compound; symmetry; case; expt.; method; remark; result
Hf2SSe3; -; nanosheet, +0.8% uniaxial strain along a shortest lattice vector; -; PET-OMAD-S (machine-learned potential); -; "energy relative to the unstrained cell 0.476 meV/atom; uniaxial stress, positive in tension 0.490 N/m"
dhcp Ag; -; +2.4% biaxial strain in the (0001) plane; -; GFN1-xTB (tight binding); -; "energy relative to the unstrained cell 7.509 meV/atom; mean in-plane stress, positive in tension 2.651 GPa"
Ru2TaW; Pmmm; -; -; DFT-PBE; -; volume 16 Å³ per atom
AlGa3Mg2O8; R-3m; -; -; SevenNet-l3i5 (machine-learned potential); -; volume 11 Å³ per atom
TaSi4C5; P3m1; -; -; MACE-MPA-0 (machine-learned potential); -; "shear modulus (Hill average) 113.2 GPa; Young's modulus (Hill average) 286.8 GPa; elastic constant C11 376.4 GPa; elastic constant C12 122.3 GPa; elastic constant C13 101.1 GPa; elastic constant C33 442.6 GPa"
berndtite (S2Sn); P-3m1; +5.4% shear strain between [1-100] and [0001]; -; vdW-DF-cx; -; lowest optical phonon at the zone centre (negative if imaginary) 193.4 cm⁻¹
Pb3S2Se; P-3m1; -; -; AM05; -; calculated band gap 0.4 eV
BiGaGeSe4; I-4m2; at 2 GPa; -; DFT-PBE; -; calculated band gap 0.0 eV
BeCd4S8Zn3; Pm; -; -; DFT (LDA); -; "density 4.642 g/cm³; mean distance to the nearest neighbour 2.292 Å; lattice constant a 6.714 Å; lattice constant b 3.829 Å; lattice constant c 12.68 Å; β of the conventional cell 90.50 °"
GeSi7; I-42m; on the lattice of SnSi7; -; GFN1-xTB (tight binding); -; elastic Debye temperature 492.1 K
NiPdGeSi; Pm; +2% biaxial strain in the (100) plane; -; MACE-MPA-0 (machine-learned potential); -; volume 15 Å³ per atom
N6Nb5; P63/mcm; -; -; DFT (LDA); -; density of states within about 0.4 eV of the Fermi level 0.283 states/eV per atom
GeSb4SnTe8; -; nanosheet; -; DFT-r2SCAN; doubtful; ionization energy 5.2 eV
LuNaO2; I41/amd; +0.75% biaxial strain in the (001) plane; -; DFT-PBE; -; "lattice constant a 4.566 Å; lattice constant c 9.980 Å; density 7.342 g/cm³; mean distance to the nearest neighbour 2.237 Å; shortest distance from Lu to its first shell of neighbours 2.216 Å; longest distance from Lu to its first shell of neighbours 2.300 Å"
CoAl; Cm; -; -; rev-vdW-DF2; -; volume 12 Å³ per atom
Al2NiRh; P4/mmm; -3.6% biaxial strain in the (001) plane, other dimensions held; -; DFT-PBEsol; -; "density of states within about 0.2 eV of the Fermi level 0.355 states/eV per atom; mean Fermi velocity 5.428 10⁵ m/s; energy relative to the unstrained cell 46.45 meV/atom; mean in-plane stress, positive in tension -17.96 GPa"
CdS; F-43m; on the lattice of CdSe; unstrained CdS (phase not stated): band gap = 2.5 eV (macroscopic crystal); GW (G0W0 from PBE); -; calculated band gap 1.4 eV
ClCo2P; P-4m2; -; -; PET-OMat-S (machine-learned potential); -; formation energy -0.1 eV per atom
BiF2N2V; Cmmm; +6.75% shear strain between [001] and [100]; -; revTPSS; -; "density of states within about 0.2 eV of the Fermi level 0.251 states/eV per atom; spin polarisation near the Fermi level -8.13 %; largest spin moment on one atom 1.187 μB"
GaIn4N5; R3m; -; -; DFT (LDA); -; volume 14 Å³ per atom
cubic perovskite F3KMg; Pm-3m; +1.2% biaxial strain in the (001) plane; unstrained F3KMg (Pm-3m): static permittivity = 5.98; DFT-PBE; -; static dielectric constant 7
Al2Co2CuIr; P-4m2; -; -; MACE-MPA-0 (machine-learned potential); not the ground state; lowest optical phonon at the zone centre (negative if imaginary) -39.36 cm⁻¹
BiFeO6PbSr; F-43m; at 6 GPa; -; CHGNet 0.3.0 (machine-learned potential); not the ground state; volume 13 Å³ per atom
Al2CoNi2Ti; Amm2; +1.6% uniaxial strain along [010]; -; DFT-r2SCAN; -; "density of states within about 0.2 eV of the Fermi level 0.650 states/eV per atom; energy relative to the unstrained cell 2.074 meV/atom; uniaxial stress, positive in tension 3.377 GPa"
CoIrNiSi6; Imm2; -; -; PET-OMat-S (machine-learned potential); -; "shear modulus (Hill average) 44.45 GPa; Young's modulus (Hill average) 122.6 GPa"
GaIn2N4Sc; Cmmm; -; -; DFT-PBE; -; calculated smallest direct gap 0.492 eV
Cl2Te; P42/mnm; -; -; GLLB-SC; -; electron effective mass 0.76 electron masses
AgO2; Fd-3m; -; -; WC; doubtful; density of states within about 0.4 eV of the Fermi level 1.096 states/eV per atom
BiO4Sb; P21/c; -4.5% biaxial strain in the (001) plane; -; PBE+D3(BJ); doubtful; hole mass (harmonic mean over directions) 1.699 m_e
S3Se2Zn5; R3m; -; -; mBJ; -; calculated smallest direct gap 2.924 eV
K2MoO6Ti; P4/mmm; -; -; DFT-PBE; -; formation energy -2.4 eV per atom
high quartz (O2Si); -; -; O2Si (amorphous, fused silica): band gap = 8.9 eV; HSE06@PBE; -; calculated band gap 7.5 eV